DFT-PBEsol run on Mn2CoSb in F-43m finished: density of states within about 0.2 eV of the Fermi level = 0.790 states/eV per atom, mean Fermi velocity = 1.268 10⁵ m/s, spin polarisation near the Fermi level = 95.63 %, largest spin moment on one atom = 2.948 μB
MS1 run on BaAgAuS2 in C2/m, cadmium substitutional on gold, substituted fraction x = 1/6 (remark: doubtful: it includes the strain energy of another functional's geometry) finished: substitution energy = 0.75 eV
DFT (r2SCAN) run on KCl2 in C2/m, (010)-oriented surface, 10.8 Å thick finished: surface energy = 0.33 J/m2
hybrid DFT (HSE06) run on chalcopyrite silver aluminium selenide finished: computed widest gap near the Fermi level = 2.301 eV, computed gap between filled and empty levels = 2.301 eV [observed: band gap = 2.55 eV (chalcopyrite)]
DFT (r2SCAN) run on YScAuAg in F-43m, (110)-oriented surface, 9.8 Å thick finished: surface energy = 1.09 J/m2
PET-OMAD-S (machine-learned potential) run on ZnSnPSb in I212121, lead substitutional on tin, substituted fraction x = 1/8 finished: substitution energy = 0.68 eV
SOGGA run on Zr3Pt2AuAl3 in P-62m, (10-10)-oriented surface, 17.7 Å thick finished: surface energy = 2.26 J/m2
DFT (r2SCAN) run on RuNi8 in I4/mmm, (101) surface, 12.7 Å film finished: work function = 4.62 eV
hybrid DFT (HSE06) run on TaFeCo4 in F-43m, neutral tantalum vacancy, 24-atom supercell, referenced to the pure elements (remark: doubtful: it includes the strain energy of another functional's geometry) finished: formation energy = 2.39 eV
DFT-PBEsol run on RbLi2BiCl6 in R-3, (11-20) surface, 13.1 Å film finished: mean distance to the nearest neighbour = 2.555 Å, shortest distance between two atoms = 2.289 Å
r2SCAN+D3(BJ) run on strontium yttrium oxide in Cmcm finished: formation energy = -3.66 eV/atom
rSCAN run on TiRuSi in Pnma, neutral Ti vacancy, 24-atom cell (remark: doubtful: the average over energy may be far from the value at the Fermi level itself, and can even change the other way) finished: density of states within about 0.4 eV of the Fermi level = 0.578 states/eV per atom
rev-vdW-DF2 run on Pb6Te3Se2S in Pmm2 (remark: doubtful: the cell and its end members may not have kept one structure) finished: energy of mixing from Pb2TeSe and Pb2TeS in the Pmmm structure = 3.32 meV/atom
vdW-DF3-opt1 run on W7Ni6 in R-3m, (10-11)-oriented surface, 8.1 Å thick (remark: doubtful: it includes the strain energy of another functional's geometry) finished: surface energy = 3.31 J/m2
r2SCAN+SOC run on MoPd6Zn in P4/mmm, neutral zinc-on-palladium antisite defect (next to 4 Mo and 8 Pd), 32-atom supercell, referenced to the pure elements (remark: doubtful: it includes the strain energy of another functional's geometry) finished: formation energy = -0.16 eV
DFT (r2SCAN) run on AgAl8 in I4/mmm, (100)-oriented surface, 12.8 Å thick finished: surface energy = 1.10 J/m2
PET-MAD-S 1.6 (machine-learned potential) run on Sc8As3Se4 in C2/m, gallium substitutional on arsenic (site 2 of 2), substituted fraction x = 1/6 finished: substitution energy = 2.03 eV
hybrid DFT (HSE06) run on ordered In0.5Al0.5Se in I4/mcm finished: density of states within about 0.4 eV of the Fermi level = 0.092 states/eV per atom
HSEsol run on W2SnTeS3Se2, sheet finished: computed band gap = 0.00 eV
MACE-MPA-0 (machine-learned potential) run on BaOs4Sb12 in Im-3, neutral Sb-on-Os antisite, 34-atom cell, from the pure elements finished: formation energy = 1.41 eV
DFT-PBEsol run on ZrNi4Cu in F-43m, Fe substituting for Ni, 1 in 16 finished: density of states within about 0.4 eV of the Fermi level = 0.722 states/eV per atom, spin polarisation near the Fermi level = -13.86 %, net spin moment of the cell = 3.301 μB, largest spin moment on one atom = 2.211 μB
DFT (r2SCAN) run on In8P3Sb5 in P4mm finished: density of states within about 0.4 eV of the Fermi level = 0.369 states/eV per atom
DFT (r2SCAN) run on MgPt2Zn2Ga2 in R-3m, (11-20)-oriented surface, 10.8 Å thick finished: work function = 4.57 eV
MEAM (force field) run on fcc iridium in Fm-3m, (311)-oriented surface, 6.9 Å thick finished: surface energy = 3.10 J/m2